Task: estimate the HSE06-D3(BJ)//r²SCAN+rVV10 with a ωB97M-V cluster correction result for the etch step (*O)3Si(OSi(CH3)3) + HCl(g) → (*O)3SiCl + Si(CH3)3(OH)(g) (HCl replacing OSi(CH3)3) on a-SiO₂ with 2.1 OSiMe3/nm² and 2.1 OH/nm² (Si site with initial Si-O bond lengths of 1.59, 1.61, 1.65 and 1.65 Å, cleavage of the 1.59 Å bond, 1.45 nm² surface cell) (remark: not checked against measurements; one patch of a glass that a learned potential made; one site of one small amorphous model).
Answer: energy of adsorption before reaction (negative = favourable) -0.39 eV, reaction energy from separated reactants to separated products 0.69 eV, reaction energy before product desorption (relative to isolated reactants) 0.20 eV and desorption energy E_des of the volatile product 0.49 eV